## monoclinic (P21/c) ZrO2 with Ba on 3.12% of the cation sites and compensating vacancies on 1.56% of the O sites, clamped to the polar phase's (001) plane at +2% biaxial strain, in its own lowest orientation, one quasi-random Zr31BaO63 cell
r2SCAN+rVV10 results
effective coordination number of Ba: 5.8
mean bond length of Ba: 2.542 Å
effective coordination number of Zr: 6.6
mean bond length of Zr: 2.137 Å
effective coordination number of O: 3.3
mean bond length of O: 2.140 Å

## Hf0.5Zr0.5O2 (polar orthorhombic Pca2₁) doped with Ba on 3.12% of the cation sublattice and charge-balanced by vacancies on 1.56% of O sites, (001) film at -3% biaxial strain, one quasi-random Zr16Hf15BaO63 cell
r2SCAN+rVV10 results
effective coordination number of Ba: 6.9
mean bond length of Ba: 2.575 Å
effective coordination number of Hf: 6.7
mean bond length of Hf: 2.106 Å
effective coordination number of Zr: 6.6
mean bond length of Zr: 2.121 Å